SnPbS2 [C2/m] by r2SCAN => unit-cell edge length a 7.218 Å, unit-cell edge length b 4.167 Å, cell length c 27.34 Å
Pd3Mg2As2 [C2/m] by r2SCAN => unit-cell edge length a 10.32 Å, unit-cell edge length b 3.734 Å, cell length c 6.660 Å
B5P2As2Sb [Imm2], Ga_B defect (next to 2 As and 2 Sb), 1/25 substitution by r2SCAN => unit-cell edge length a 3.400 Å, unit-cell edge length b 3.395 Å, cell length c 24.20 Å, doped-site bond distance d_avg, averaged over the 4 nearest neighbours 2.362 Å, volumetric strain based on volume per atom 2.295 %
AlCo2Si2 [P-3m1], Sn_Co defect, 1/12 substitution by r2SCAN => unit-cell edge length a 3.976 Å, cell length c 4.627 Å, doped-site bond distance d_avg, averaged over the 11 nearest neighbours 2.692 Å, volumetric strain based on volume per atom 5.296 %
YSb4Te7 [P-3m1] by r2SCAN+D3(BJ) => unit-cell edge length a 4.354 Å, cell length c 23.94 Å
Co3Fe3Ni [Fmm2] by PBEsol => unit-cell edge length a 2.811 Å, unit-cell edge length b 3.943 Å, cell length c 27.41 Å, calculated density 8.811 g/cm³, ⟨dNN⟩ 2.406 Å, average distance between Ni and its 8 nearest neighbours 2.411 Å
GaIr2Sr2Si [P4mm], Al_Si defect, 1/4 substitution by r2SCAN => unit-cell edge length a 4.277 Å, cell length c 7.716 Å, doped-site bond distance d_avg, averaged over the 4 nearest neighbours 2.478 Å, volumetric strain based on volume per atom 1.282 %
TiS [P63/mmc], Ce substituting for Ti, 1 in 18 by PBEsol => unit-cell edge length a 3.247 Å, cell length c 6.463 Å, doped-site bond distance d_avg, averaged over the 6 nearest neighbours 2.619 Å, volumetric strain based on volume per atom 3.438 %
RuBa3NaO6 [R-3c], Co_Ru defect, 1/4 substitution by HSE06 (remark: not the ground state) => unit-cell edge length a 10.07 Å, cell length c 11.84 Å, doped-site bond distance d_avg, averaged over the 6 nearest neighbours 1.896 Å, volumetric strain based on volume per atom -0.967 %
ordered Sn0.2Ge0.8Se0.8Te0.2 [Cm] by PBEsol => unit-cell edge length a 6.961 Å, unit-cell edge length b 4.019 Å, cell length c 17.04 Å
PbSe2 [I4/mcm], Mg substituting for Pb, 1 in 8 by PBEsol => unit-cell edge length a 6.311 Å, cell length c 7.703 Å, doped-site bond distance d_avg, averaged over the 8 nearest neighbours 2.920 Å, volumetric strain based on volume per atom -2.416 %
ordered Sn0.1875Si0.8125 [Cm], As_Si defect (site 5 of 13), 1/26 substitution by r2SCAN => unit-cell edge length a 26.02 Å, unit-cell edge length b 4.026 Å, cell length c 6.918 Å, doped-site bond distance d_avg, averaged over the 4 nearest neighbours 2.471 Å, volumetric strain based on volume per atom 0.248 %